F/SiO₂(0001) (α-quartz, F coverage 9.7 nm⁻²), etch step (*O)2SiF2 + COF2(g) → (*O)SiF3 + *OCOF (COF2 breaking the Si-O back bond), 1.44 nm² surface cell by r2SCAN+rVV10 (remark: charges from the smooth valence density) => total Bader charge of the atoms that came from the gas (with the products adsorbed) -0.28 e
β-Si₃N₄(0001) surface with 6.0 F atoms and 6.0 NH groups per nm², etch step (*N)2(*NH)SiF + HCl(g) → (*N)2SiClF···*NH2 (HCl adding across the Si-N back bond (to *NH)), 1.50 nm² surface cell by r2SCAN+rVV10 (remark: charges from the smooth valence density) => total Bader charge of the atoms that came from the gas (at the transition state) -0.19 e, total Bader charge of the atoms that came from the gas (with the products adsorbed) -0.26 e
Al₂O₃ (amorphous, bare surface), reaction HfCl4 → HfCl3* + Cl* (dissociative adsorption), 1.11 nm² supercell by r2SCAN+rVV10 (remark: one patch of a glass that a learned potential made; charges from the smooth valence density) => total Bader charge of the atoms that came from the gas (at the transition state) -0.22 e, total Bader charge of the atoms that came from the gas (with the products adsorbed) -0.29 e